Compound  Space group  Case  Theory  Remark  Result
NaBa3SrTa3O12  No. 166  -  HSE  -  formation energy -2.97 eV per atom
PtAg2Cu3  No. 160  (11-20) surface, 8.1 Å thick layer  HISS  -  theoretical E_gap 0.00 eV
GaSn2Bi  No. 122  (110) surface, 9.1 Å thick layer  WC  doubtful: it includes the strain energy of another functional's geometry  E_surf 0.55 J/m²
HfCoGe2  No. 129  (100) surface, 11.3 Å thick layer  HSE  -  density of states within about 0.2 eV of the Fermi energy 0.309 states/eV per atom
PdCl2  -  neutral vacant Pd site (Va(Pd)) in a sheet, 36-atom supercell  HSE  -  theoretical max. energy gap near EF 1.637 eV; theoretical E_LUMO − E_HOMO 1.637 eV; net spin magnetization integrated over the cell 2 μ_B; largest local magnetic moment (spin contribution) 0.512 μ_B
ThTa2O7  No. 2  neutral vacant Th site (Va(Th)), 40-atom supercell  r2SCAN+D3(BJ)-ATM  -  net spin magnetization integrated over the cell 2 μ_B; largest local magnetic moment (spin contribution) 0.624 μ_B
MgCdZn2Se4  P3m1  neutral Mg-on-Cd antisite, 32-atom cell, from the pure elements  optB88-vdW  doubtful: it includes the strain energy of another functional's geometry  energy of formation -1.65 eV
TaWMo3  No. 107  -  GGA-PBEsol  -  compression modulus 276 GPa
Sc6AlN7  R-3m  Ge substituting for N (site 1 of 4), 14.3% Ge  optB86b-vdW  -  theoretical E_LUMO − E_HOMO 0.000 eV
Y3CoAl3Sn2  No. 189  (10-10) surface, 6.2 Å thick layer  r²SCAN  doubtful  density of states within about 0.2 eV of the Fermi energy 0.674 states/eV per atom
Mn4Rh4CoIr3Si4  No. 215  -  GGA-PBEsol  -  volume per atom 12.8 Å3/atom
CaIr2O6  No. 162  (10-11) surface, 9.9 Å thick layer  MVS  -  magnetic moment per atom 0.30 Bohr magnetons per atom